{"formula": "Br–Si(100)(2×1) with one Si–Br bond per dimer atom", "case": "surface Si atom (bonded to 3 Si, and to C of the adsorbate; 2.0 Å below the adsorbate-free surface's top heavy atom) beside reacted AlMe3 (split into C2H6AlBr (with Br from the slab, with no bond to the surface) and CH3 (on Si)), coverage 0.85 per nm²", "xc": "r²SCAN ΔSCF on r²SCAN+rVV10 geometries", "remark": "its lab check passed, but had no case like this; other products may be lower", "Si 2p3/2 binding energy (referenced to the vacuum level of the adsorbate-free surface, calibrated to one measured line) [eV]": 104.88, "silicon 2p3/2 core-electron binding energy shift (ΔCEBE) from the same level in the substrate [eV]": 0.20, "Si 2p3/2 BE shift from the substrate line (initial-state part only) [eV]": 0.00, "final-state relaxation term in BE(Si 2p3/2) − BE(substrate Si 2p3/2) [eV]": 0.20}